Computed values

crystal; symmetry; system; method; remark; result
tetragonal BaMn2PAs; I4mm; Te_As, substitution level 1/5; BEEF-vdW; doubtful: the cells may be in different spin or electronic states, so their differences needn't come from the stated change; density of states within about 0.4 eV of the Fermi level 0.824 states/eV per atom
(11-20)-oriented hexagonal Zr4C2SbS surface; P-6m2; thickness t = 6.8 Å; hybrid DFT (HSE06); -; work function 3.55 eV
Zr2NbSe6; -; As_Se (next to 1 Nb and 2 Zr) in a sheet, substitution level 1/18; DFT (r2SCAN); -; "lattice constant a 3.704 Å; lattice constant b 19.33 Å; height between the outermost atoms 3.242 Å; mean distance from the doped site to its 3 nearest neighbours 2.628 Å; change in area per atom 0.367 %"
Zn3Se2Te; I-4m2; (100) surface, 8.2 Å film; DFT (PBEsol); -; electron affinity 3.73 eV
(001)-oriented monoclinic K2Na2ThO4 surface; C2/m; thickness t = 21.3 Å; hybrid DFT (HSE06); -; "mean distance to the nearest neighbour 2.384 Å; distance between the film's outermost nuclei 19.60 Å; shortest distance between two atoms 2.207 Å"
(001)-oriented monoclinic TiPt2Zn2 surface; C2/m; thickness t = 4.4 Å; DFT (r2SCAN); -; density of states within about 0.2 eV of the Fermi level 0.570 states/eV per atom
(110)-oriented tetragonal Ba3Mg4La surface; P4/mmm; thickness t = 8.8 Å; hybrid DFT (HSE06); -; density of states within about 0.2 eV of the Fermi level 1.077 states/eV per atom
Ti3VPd8; C2/m; -; SevenNet-0 (machine-learned potential); -; formation energy -0.57 eV/atom
Cu2CdSnS2Se2; C2; Br substituting for Se, 1 in 8; MACE-MPA-0 (machine-learned potential); -; substitution energy 0.00 eV
orthorhombic Ta2NbW3; Cmmm; -; MACE-MPA-0 (machine-learned potential); -; "shear modulus (Hill average) 92.67 GPa; Young's modulus (Hill average) 251.1 GPa; Poisson's ratio (Hill average) 0.355; longitudinal speed of sound in a polycrystal 5.025 km/s; transverse speed of sound in a polycrystal 2.385 km/s; elastic Debye temperature 310.1 K"
monoclinic Ba2CuAsO; P21/m; -; DFT (r2SCAN); -; "hole mass (harmonic mean over directions) 0.419 m_e; shear modulus (Hill average) 28.77 GPa; Young's modulus (Hill average) 73.23 GPa; Poisson's ratio (Hill average) 0.273; longitudinal speed of sound in a polycrystal 3.986 km/s; transverse speed of sound in a polycrystal 2.229 km/s"
Hf3ZrN; Pm-3m; -; SevenNet-0 (machine-learned potential); -; "longitudinal speed of sound in a polycrystal 4.784 km/s; transverse speed of sound in a polycrystal 2.003 km/s; elastic Debye temperature 252.8 K"